Task: estimate the rev-vdW-DF2 result for MoCl4 adsorbed on Mo(110) precovered with 10.7 H per nm² (1.12 nm² cell) (remark: it may split as it lands).
Answer: shortest Mo(adsorbate)–Mo(surface) bond length 2.52 Å, d(Cl_ads–Mo_surf), shortest 2.52 Å and d_max(Mo-Cl) within the adsorbate 2.58 Å